TlNdSe2 (thallium neodymium selenide) (R-3m, no. 166) by HSE06 hybrid DFT → intrinsic carrier concentration ni at T = 900 K 2.4e+15 cm^-3
HfTi2Ni4Sb4 (I-42m) by r2SCAN+SOC (remark: The undoped crystal's own electrons and holes change the coefficient by 10 μV/K or more up to 10¹⁸ per cm³ at 600 K and up to 10¹⁹ at 900 K, and the second set's often at heavier doping and lower temperature too. Those values, of which some even have their sign reversed, hang on the gap, and on giving electrons and holes the same relaxation time. HSE06 gives these bands a gap of 0.88 eV) → intrinsic carrier concentration ni at T = 600 K 2.4e+17 cm^-3, intrinsic carrier concentration ni at T = 900 K 5.9e+18 cm^-3